First-principles data

SrAuCuSi2 [I-4m2, #119], uniaxial [001] strain of -0.8% by MS0 -> DOS within ~0.2 eV of E_F 0.300 states/eV per atom, strain energy 0.571 meV/atom, uniaxial stress σ (positive in tension) -1.291 GPa
MoSi [Pm-3m] by GW (G0W0 from PBE) -> DOS within ~0.2 eV of E_F 1.168 states/eV per atom, mean magnitude of the group velocity on the Fermi surface 4.318 10⁵ m/s
ordered Al0.5In0.5Pt [Pmm2, #25] by r2SCAN -> DOS within ~0.2 eV of E_F 0.310 states/eV per atom, mean magnitude of the group velocity on the Fermi surface 8.558 10⁵ m/s
CV2 [P-3m1, #164], [0001]–[1-100] shear strain: +1.8% by AM05 -> DOS within ~0.2 eV of E_F 0.546 states/eV per atom, mean magnitude of the group velocity on the Fermi surface 2.199 10⁵ m/s, strain energy 0.289 meV/atom, tangential stress 0.188 GPa
IrGe [P213] by PBEsol -> DOS within ~0.2 eV of E_F 0.166 states/eV per atom
LaAu2AgGa2 [P-3m1, #164] by TM -> DOS within ~0.2 eV of E_F 0.536 states/eV per atom
TaIr [P4/mmm] by WC -> DOS within ~0.2 eV of E_F 0.724 states/eV per atom, mean magnitude of the group velocity on the Fermi surface 6.486 10⁵ m/s
TiNi2 [Fd-3m], +1.6% uniaxial strain along [001] by WC -> DOS within ~0.2 eV of E_F 1.343 states/eV per atom
NiAg2Sn2 [P-6m2, #187], using the NiCu2Sn2 cell parameters by r²SCAN-L -> DOS within ~0.2 eV of E_F 0.259 states/eV per atom
Ta2PtAl3 [R-3m] by rVV10 -> DOS within ~0.2 eV of E_F 0.449 states/eV per atom
Ta2Co [I4/mcm, #140], (001) plane strained biaxially by -3% by LDA -> DOS within ~0.2 eV of E_F 0.760 states/eV per atom, strain energy 40.17 meV/atom, average of the two in-plane principal stresses (tension taken as positive) -15.10 GPa
Ba2Au2Sn [Immm, #71] by AM05 -> DOS within ~0.2 eV of E_F 0.345 states/eV per atom
CdSb2 [I4_122, #98], (110) plane strained biaxially by -0.75% by PBEsol -> DOS within ~0.2 eV of E_F 0.123 states/eV per atom, strain energy 0.867 meV/atom, average of the two in-plane principal stresses (tension taken as positive) -0.624 GPa
Nb2Mo3 [R-3m], at 2 GPa by r²SCAN+D3(BJ) -> DOS within ~0.2 eV of E_F 0.534 states/eV per atom
TiMoGe2Si2 [Amm2], +1% uniaxial strain along [001] by HSE06 -> DOS within ~0.2 eV of E_F 0.330 states/eV per atom, strain energy 1.387 meV/atom, uniaxial stress σ (positive in tension) 3.137 GPa
LaInC [P4/nmm], on the lattice of LaInO by PBEsol (remark: doubtful) -> DOS within ~0.2 eV of E_F 0.841 states/eV per atom
ScZrRh2 [Fm-3m, #225] by PBEsol -> DOS within ~0.2 eV of E_F 0.779 states/eV per atom, mean magnitude of the group velocity on the Fermi surface 4.228 10⁵ m/s
NbBS [R-3m], on the lattice of NbBSe by rVV10 -> DOS within ~0.2 eV of E_F 0.201 states/eV per atom
Ti5MoSi2 [P-4m2, #115] by PBEsol -> DOS within ~0.2 eV of E_F 1.370 states/eV per atom, arithmetic mean of the Voigt and Reuss shear moduli 61.83 GPa, Hill-averaged Young's modulus 164.1 GPa, C11 250.1 GPa, C12 123.8 GPa, C13 94.83 GPa
LaSnO [P4/nmm, #129] by GAM -> DOS within ~0.2 eV of E_F 0.263 states/eV per atom
CaYPd4Mg2 [P-6m2] by LDA -> DOS within ~0.2 eV of E_F 0.419 states/eV per atom
Mn2RhB2 [Cmmm, #65], [010]–[001] shear strain: +4.5% by HSE12s -> DOS within ~0.2 eV of E_F 0.224 states/eV per atom, electron spin polarization in an energy window around E_F 8.64 %, largest local spin magnetic moment μ_spin 4.129 Bohr magnetons
InNi2Ga [P4/mmm] by PBEsol -> DOS within ~0.2 eV of E_F 0.438 states/eV per atom, mean magnitude of the group velocity on the Fermi surface 6.426 10⁵ m/s, arithmetic mean of the Voigt and Reuss shear moduli 51.83 GPa, Hill-averaged Young's modulus 139.5 GPa, C11 192.8 GPa, C12 137.6 GPa
YCoAl2 [Cmcm] by r2SCAN -> DOS within ~0.2 eV of E_F 0.719 states/eV per atom
MgLaAuGa [F-43m, #216] by WC (remark: doubtful) -> DOS within ~0.2 eV of E_F 0.477 states/eV per atom
Sn2TaSe4Te2 [C2/m], +1% biaxial strain in the (001) plane by MS-B86bl -> DOS within ~0.2 eV of E_F 0.468 states/eV per atom
LaFe2Ga2 [I4/mmm, #139] by LDA -> DOS within ~0.2 eV of E_F 0.846 states/eV per atom, electron spin polarization in an energy window around E_F -21.83 %, largest local spin magnetic moment μ_spin 1.951 Bohr magnetons
CaScCu2Al2 [P-3m1] by LDA -> DOS within ~0.2 eV of E_F 0.491 states/eV per atom
Sc3ZrCu2 [P4/mmm, #123], +2.4% biaxial strain parallel to (001), zero out-of-plane strain by HSE06 -> DOS within ~0.2 eV of E_F 0.787 states/eV per atom, strain energy 13.10 meV/atom, average of the two in-plane principal stresses (tension taken as positive) 4.189 GPa
RhCu2Ga [P4/mmm], +1% uniaxial strain along [110] by r²SCAN+SOC -> DOS within ~0.2 eV of E_F 0.218 states/eV per atom, mean magnitude of the group velocity on the Fermi surface 6.865 10⁵ m/s, strain energy 0.926 meV/atom, uniaxial stress σ (positive in tension) 2.444 GPa
TaPd2 [Immm, #71], -2.25% biaxial strain parallel to (100), zero out-of-plane strain by r²SCAN+rVV10 -> DOS within ~0.2 eV of E_F 0.524 states/eV per atom, mean magnitude of the group velocity on the Fermi surface 5.508 10⁵ m/s, strain energy 28.42 meV/atom, average of the two in-plane principal stresses (tension taken as positive) -13.85 GPa
Co3Al [Fm-3m, #225] by PBEsol+SOC -> DOS within ~0.2 eV of E_F 1.235 states/eV per atom, largest local spin magnetic moment μ_spin 1.675 Bohr magnetons, largest absolute orbital contribution to an atom's magnetic moment 0.097 Bohr magnetons